Calculated properties

PBEsol gives SiN2 in Pa-3 (+1% uniaxial strain along [110]) (remark: without LO-TO splitting) a maximum zone-center phonon frequency (no LO-TO splitting) of 1019 cm-1. SevenNet-0 (machine-learned potential) gives BaBi2S2O4 in C2 a GH of 19.88 GPa, a VRH Young's modulus of 52.53 GPa, a frequency of the highest optical mode at Γ in the computed cell of 509.6 cm-1, a ν_VRH of 0.322, a polycrystalline longitudinal elastic wave velocity vl of 3.585 km s⁻¹ and a S-wave velocity of the polycrystalline material of 1.839 km s⁻¹. HSE06 predicts that CaMn2As2 in P-3m1 (remark: not the ground state; without LO-TO splitting) has a maximum zone-center phonon frequency (no LO-TO splitting) of 217 cm-1. PET-OMAD-S (machine-learned potential) gives Ti2RuAl3 in P3m1 an E_f of -0.19 eV atom⁻¹. r²SCAN gives MgYZn2In in I-4m2 a lowest ω_opt(Γ) (< 0 if imaginary) of 92.69 cm-1. HSE06 predicts that ScTiNi4Al2 in P4/mmm has a calculated band gap Eg of 0.00 eV. optB86b-vdW predicts that TiIr in Cmmm (+0.75% biaxial strain in the (001) plane) has a density of electronic states g(E) within roughly 0.2 eV on either side of the Fermi level of 0.802 states/eV per atom, an average band velocity magnitude at EF of 3.528 10⁵ m/s, an elastic strain energy of 2.102 meV per atom and an average in-plane stress (tensile positive) of 3.255 GPa. MS-PBEl gives MgBi2O6 in P-31m an electron band mass of 0.18 m0. HSE06 gives YRuGe3 in I4mm an E_f of -0.61 eV atom⁻¹. HSE06+D3 predicts that LiYBr4 in C2/m has a calculated minimum vertical band gap of 4.385 eV. optB88-vdW gives BaZnMgTe3 in Cmcm (remark: doubtful: it includes the strain energy of another functional's geometry) an E_f of -0.94 eV atom⁻¹. MACE-MPA-0+D3(BJ) (machine-learned potential) predicts that MgSiPAs in I2_12_12_1 has a lowest ω_opt(Γ) (< 0 if imaginary) of 97.07 cm-1. r²SCAN gives HgCd2STe2 in C2 (remark: without LO-TO splitting) a maximum zone-center phonon frequency (no LO-TO splitting) of 247 cm-1. mBEEF gives CoPt3 in C2/m (remark: doubtful: it includes the strain energy of another functional's geometry) an E_f of -0.12 eV atom⁻¹. r²SCAN gives B4PAsSb2 in R3m (+1% uniaxial strain along [11-20]) an elastic strain energy of 1.221 meV per atom and a uniaxial tensile stress (negative in compression) of 2.521 GPa. EV93 predicts that BaIn2O4 in I41/amd has an average high-frequency dielectric constant of 4.017, a mean long-wavelength refractive index of 2.004 and a birefringence Δn (ne − no) of 0.000.